IrPd5 in C2/m
functional: optB88-vdW
electronic density of states near the Fermi level (within about 0.2 eV): 1.712 states/eV per atom

AuNiS2 in C2/c
functional: vdW-DF2
electronic density of states near the Fermi level (within about 0.2 eV): 0.483 states/eV per atom

Ti<sub>5</sub>WCo<sub>4</sub> in P4/mmm
functional: r2SCAN-L
electronic density of states near the Fermi level (within about 0.2 eV): 1.038 states/eV per atom

B<sub>2</sub>AsN in R3m
functional: DFT (r2SCAN)
electronic density of states near the Fermi level (within about 0.2 eV): 0.036 states/eV per atom

Al<sub>4</sub>Bi<sub>2</sub>SeS in I-4m2
functional: OFR2
electronic density of states near the Fermi level (within about 0.2 eV): 0.282 states/eV per atom

Ge<sub>3</sub>Si<sub>3</sub>C<sub>2</sub> in Pm, +1.5% biaxial strain in the (001) plane, other dimensions held
functional: GFN1-xTB (tight binding)
electronic density of states near the Fermi level (within about 0.2 eV): 0.146 states/eV per atom
strain energy per atom: 5.482 meV/atom
direction-averaged in-plane stress σ<sub>ip</sub> (positive for tension): 3.237 GPa

Fe<sub>6</sub>CoPt<sub>2</sub>Ni in P4mm, at 5 GPa
functional: DFT (PBEsol)
electronic density of states near the Fermi level (within about 0.2 eV): 0.871 states/eV per atom
spin polarisation near the Fermi level: -41.45 %
maximum local spin moment: 2.864 μB

HfPtIn in P-62m
functional: v2-sregTM
electronic density of states near the Fermi level (within about 0.2 eV): 0.279 states/eV per atom

Sr2HfRuO6 in C2/m, under an applied pressure of 10 GPa
functional: PBEsol+SOC
electronic density of states near the Fermi level (within about 0.2 eV): 0.269 states/eV per atom
maximum local spin moment: 1.358 μB
maximum magnitude of the site-projected orbital moment: 0.045 μB

Ta<sub>3</sub>Mo<sub>5</sub> in Imm2
functional: OFR2
electronic density of states near the Fermi level (within about 0.2 eV): 0.500 states/eV per atom

PdAg<sub>2</sub>CuSn<sub>2</sub> in Immm
functional: DFT (r2SCAN)
electronic density of states near the Fermi level (within about 0.2 eV): 0.344 states/eV per atom

Hf<sub>2</sub>IrRhPd<sub>2</sub>Ga<sub>2</sub> in P-4m2
functional: TPSS
electronic density of states near the Fermi level (within about 0.2 eV): 0.594 states/eV per atom

Pt<sub>2</sub>Pd<sub>3</sub>Cu in P4/mmm, +0.8% uniaxial strain along [100]
functional: DFT (PBEsol)
electronic density of states near the Fermi level (within about 0.2 eV): 1.514 states/eV per atom
strain energy per atom: 0.515 meV/atom
uniaxial stress (tension positive): 1.421 GPa

Zr5Sn2C3 in R-3m
functional: hybrid DFT (HSE06)
electronic density of states near the Fermi level (within about 0.2 eV): 0.235 states/eV per atom

V<sub>2</sub>Ru in P-3m1
functional: hybrid DFT (HSE06)
electronic density of states near the Fermi level (within about 0.2 eV): 0.302 states/eV per atom
isotropic shear modulus μ (Hill approximation): 128.9 GPa
aggregate Young's modulus Y (VRH): 333.9 GPa
C11: 432.4 GPa
C12: 178.1 GPa
C13: 204.4 GPa

Y<sub>2</sub>AlBN<sub>4</sub> in P-6m2
functional: DFT (PBEsol)
electronic density of states near the Fermi level (within about 0.2 eV): 0.508 states/eV per atom

Co<sub>3</sub>Ni<sub>4</sub> in I4/mmm, at 6 GPa
functional: DFT (PBEsol)
electronic density of states near the Fermi level (within about 0.2 eV): 1.056 states/eV per atom
spin polarisation near the Fermi level: -71.07 %
maximum local spin moment: 1.631 μB

CdLaAu<sub>2</sub>Zn<sub>2</sub> in P-3m1
functional: DFT (PBEsol)
electronic density of states near the Fermi level (within about 0.2 eV): 0.541 states/eV per atom

Ti<sub>2</sub>Cd<sub>3</sub> in Fdd2
functional: DFT (PBEsol)
electronic density of states near the Fermi level (within about 0.2 eV): 1.030 states/eV per atom
spin polarisation near the Fermi level: -15.00 %
maximum local spin moment: 0.746 μB

Al<sub>3</sub>BiTe<sub>2</sub> in I4/mmm
functional: LAK
electronic density of states near the Fermi level (within about 0.2 eV): 0.316 states/eV per atom

Mg<sub>2</sub>CdTe<sub>3</sub> in I4/mmm
functional: DFT-LDA
electronic density of states near the Fermi level (within about 0.2 eV): 0.269 states/eV per atom

Zr5WZn2 in I4/mmm
functional: DFT-LDA
electronic density of states near the Fermi level (within about 0.2 eV): 1.089 states/eV per atom

TaPtS<sub>2</sub>Se<sub>2</sub> in Pm
functional: rev-vdW-DF2
electronic density of states near the Fermi level (within about 0.2 eV): 0.524 states/eV per atom

Hf<sub>2</sub>PdSi<sub>2</sub> in C2/m, on the lattice of Hf2CoSi2
functional: DFT (r2SCAN)
electronic density of states near the Fermi level (within about 0.2 eV): 0.368 states/eV per atom